With r²SCAN, we obtain for Ce₄AmO₁₀ (cerium americium oxide) in I4/mmm, No. 139 an electronic density of states N(EF) with SO coupling of 0.13 per eV per atom.
Calculations on Ta2Zn3Al3 in Pmmm with r²SCAN yield an electronic density of states N(EF) with SO coupling of 0.30 per eV per atom and a spin-orbit-corrected cohesive energy E_coh of 3.99 eV atom⁻¹.
With r²SCAN, we obtain for the Fe-Rh-Ir compound Fe₂Rh₅Ir₅ in P1̄, No. 2 an electronic density of states N(EF) with SO coupling of 0.92 per eV per atom and a spin-orbit-corrected cohesive energy E_coh of 5.70 eV atom⁻¹.
With r²SCAN, we obtain for Sc₄MgSnC₂ (scandium magnesium tin carbide) in P6̄m2, No. 187 an electronic density of states N(EF) with SO coupling of 0.37 per eV per atom.
Calculations on the Pd-Ag-Au compound Pd₁₄AgAu in Amm2, No. 38 with r²SCAN yield an electronic density of states N(EF) with SO coupling of 1.22 per eV per atom.
With r²SCAN, we obtain for K₂TlCu₃F₁₂ (potassium thallium copper fluoride) in C2/m, No. 12 an electronic density of states N(EF) with SO coupling of 0.07 per eV per atom.
With r²SCAN, we obtain for AuSc₆Se₅ (gold scandium selenide) in C2/m, No. 12 an electronic density of states N(EF) with SO coupling of 0.33 per eV per atom.
With r²SCAN, we obtain for the Sc-Pt-Ag compound Sc₅PtAg₄ in P4/mmm, No. 123 an electronic density of states N(EF) with SO coupling of 0.64 per eV per atom.